First-principles data

Calculations on La2HfIr4Ge3 in P-4m2 with r²SCAN yield a N(EF) of 0.40 per eV per atom. Calculations on La2Pt3AuSi4 in P-4m2 with r²SCAN yield a N(EF) of 0.42 per eV per atom. With r²SCAN, we obtain for Sc4Sb2O in I4/mmm a N(EF) of 0.53 per eV per atom. With r²SCAN, we obtain for Sc8NiGa2 in C2/m a N(EF) of 0.81 per eV per atom. Calculations on Ti4CoNiAs2 in Pm with r²SCAN yield a N(EF) of 0.59 per eV per atom. Calculations on LaHf2Ni9 in R-3m with r²SCAN yield a N(EF) of 0.75 per eV per atom. With r²SCAN, we obtain for Zr5BN4 in I4/m a N(EF) of 0.26 per eV per atom. Calculations on SrPd4SnP2 in P4/mmm with r²SCAN yield a N(EF) of 0.39 per eV per atom. With r²SCAN, we obtain for YMn4Se8 in R-3m a N(EF) of 0.36 per eV per atom. With r²SCAN+rVV10, we obtain for Ba2NiIrSi2 in P-4m2 a N(EF) of 0.44 per eV per atom. Calculations on Cu2TaGe in P4/mmm with r²SCAN yield a N(EF) of 0.33 per eV per atom. With r²SCAN, we obtain for HfZrAg4 in P4/mmm a N(EF) of 0.31 per eV per atom. With r²SCAN, we obtain for Ba2Mg6ZnAl in R-3m a N(EF) of 0.42 per eV per atom. Calculations on CoNi6Cu2 in P-6m2 with r²SCAN yield a N(EF) of 0.93 per eV per atom. Calculations on La5BiS4 in I4/mmm with r²SCAN+rVV10 yield a N(EF) of 0.48 per eV per atom. Calculations on SrCu2Si in Cmcm with r²SCAN yield a N(EF) of 0.46 per eV per atom. With r²SCAN, we obtain for Ni3Rh13 in Amm2 a N(EF) of 1.20 per eV per atom. With r²SCAN, we obtain for Fe5Rh6Pt in Cmmm a N(EF) of 0.50 per eV per atom. With r²SCAN, we obtain for Ta4Ni2N in Fd-3m a N(EF) of 0.62 per eV per atom. Calculations on Tl3CdBr6 in P21/c with r²SCAN+rVV10 yield a N(EF) of 0.36 per eV per atom. Calculations on La2Zn3Ga4Sn in P-4m2 with r²SCAN yield a N(EF) of 0.22 per eV per atom. Calculations on ScNbAs in Pnma with r²SCAN yield a N(EF) of 0.41 per eV per atom. With r²SCAN, we obtain for BaPtAgSn2 in P4/nmm a N(EF) of 0.45 per eV per atom. Calculations on Zr6Zn5Ga in Immm with r²SCAN yield a N(EF) of 0.53 per eV per atom. Calculations on BaLaPtTe3 in Cmcm with r²SCAN+rVV10 yield a N(EF) of 0.50 per eV per atom. Calculations on YSc2MgCu4 in R-3m with r²SCAN yield a N(EF) of 0.60 per eV per atom. With r²SCAN, we obtain for Sr5Pt2Zn5 in C2/m a N(EF) of 0.58 per eV per atom. With r²SCAN, we obtain for CaMg2Zn2In2 in R-3m a N(EF) of 0.29 per eV per atom. Calculations on PdAu5Zn6 in Immm with r²SCAN yield a N(EF) of 0.24 per eV per atom. Calculations on Cu2TiTe3 in C2/m with r²SCAN yield a N(EF) of 0.034 per eV per atom. With r²SCAN, we obtain for Ca2Ga7Al in P-4m2 a N(EF) of 0.20 per eV per atom. Calculations on Ti15TaO32 in P-4m2 with r²SCAN+U yield a N(EF) of 0.099 per eV per atom.